DFT results

Q: What does RPBE give for the (101̄0) surface plane of HfTiN₂ in P3̄m1, trigonal (7.9 Å thick layer)?
A: The work function is 3.53 eV.

Task: estimate the PBEsol result for the (010) surface plane of ZrTi₃N₄ in C2/m, monoclinic (6.1 Å thick layer).
Answer: work function 3.17 eV

Q: What does PBE give for the (110) surface plane of V₂CN in P4/mmm, tetragonal (10.3 Å thick layer)?
A: The work function is 4.11 eV.

Q: What does r²SCAN give for the (112̄0) surface plane of TaNb₂N₃ in P6̄m2, hexagonal (4.4 Å thick layer)?
A: The work function is 4.06 eV.

Task: estimate the PBE result for the (112̄0) surface plane of NiAs-type PtSb in P6₃/mmc, hexagonal (8.5 Å thick layer).
Answer: work function 4.63 eV

Task: estimate the LDA result for the (100) surface plane of Y₂Sc₂InN₅ in C2/m, monoclinic (14.3 Å thick layer).
Answer: work function 3.62 eV

Task: estimate the AM05 result for a (001) thin film of TaW₂ (~14 Å thick ({110} of the parent cubic lattice), outermost W replaced by Mo).
Answer: work function 4.16 eV

Task: estimate the PBE result for Bi_{Te} in a sheet of HfSTe (14.3% Bi doping) (remark: doubtful).
Answer: work function 4.77 eV

Q: What does r²SCAN give for the (112̄0) surface plane of delta1-molybdenum mononitride (7.1 Å thick layer)?
A: The work function is 4.37 eV.
Measurements on MoN (phase not stated) find a work function of 5.33 eV (capacitor top electrode material).

Task: estimate the r²SCAN+D3(BJ) result for a 2D slab of carbon (C).
Answer: work function 4.26 eV

Q: What does LDA give for a (100) thin film of tungsten phosphide (WP) (with a thickness of about 11 Å)?
A: The work function is 5.15 eV.

Task: estimate the PW91 result for the (110) surface of IrNiSi2 in Pmc21 (8.7 Å film).
Answer: work function 4.63 eV

Task: estimate the PBEsol result for the (010) surface plane of PdAuSn₈ in C222, orthorhombic (11.6 Å thick layer).
Answer: work function 4.10 eV

Task: estimate the HSEsol result for the (010) surface plane of TaNbSb₂ in Imm2, orthorhombic (9.3 Å thick layer).
Answer: work function 4.94 eV

Task: estimate the PBEsol result for the (112̄0) surface plane of TaNbC₂ in P6̄m2, hexagonal (7.6 Å thick layer).
Answer: work function 3.88 eV

Task: estimate the PBE+D3(BJ) result for a 2D slab of titanium disulfide (TiS₂) in P3̄m1, trigonal (5-layer stack).
Answer: work function 5.83 eV